r²SCAN run on CaBe2Ge2-type CeNi₂As₂ finished: maximum magnetic moment on an individual atom = 0.87 μ_B, μ_0M_s = 0.00 T, magnitude of the spin polarisation of the Fermi-level density of states = 0.0 %, energy of the lowest non-ferromagnetic order relative to the ferromagnetic state = -5 meV per magnetic atom
HSE06 run on trigonal LiSrYF₆ (lithium strontium yttrium fluoride) in P3, no. 143 finished: calculated direct band gap = 10.02 eV